First-principles data

Formula  Space group  Theory  Remark  Energy of mixing from LaYTa2O8 and LaYNb2O8 in the C2 structure [meV/atom]
LaYTaNbO8  C2  PBE  doubtful: it includes the strain energy of another functional's geometry  0.552